Calculations on InAl3N2As2 (Cm, no. 8) (pressure: 6 GPa) with r²SCAN (remark: doubtful: the average over energy may be far from the value at the Fermi level itself, and can even change the other way) yield a density of electronic states g(E) within roughly 0.2 eV on either side of the Fermi level of 0.036 states/eV per atom.